Computed values

According to optPBE-vdW, Sc4FeCo in P4/mmm, tetragonal has a density of states within about 0.2 eV of the Fermi level of 0.655 states/eV per atom, a spin polarisation near the Fermi level of 11.71 % and a largest spin moment on one atom of 0.768 μB.

According to SCAN, Fe7GaN2 in P4/mmm, tetragonal has a density of states within about 0.2 eV of the Fermi level of 0.519 states/eV per atom, a spin polarisation near the Fermi level of -64.46 % and a largest spin moment on one atom of 3.064 μB.

At the TM level, VRuCo2 in P4/mmm, tetragonal shows a density of states within about 0.2 eV of the Fermi level of 0.940 states/eV per atom and a mean Fermi velocity of 3.298 10⁵ m/s.

According to GGA-PBEsol, VNi in P4/mmm, tetragonal (uniaxial strain ε = -0.5% along [001]) has a density of states within about 0.2 eV of the Fermi level of 0.937 states/eV per atom, a mean Fermi velocity of 3.673 10⁵ m/s, an energy relative to the unstrained cell of 0.326 meV/atom and a uniaxial stress, positive in tension of -1.401 GPa.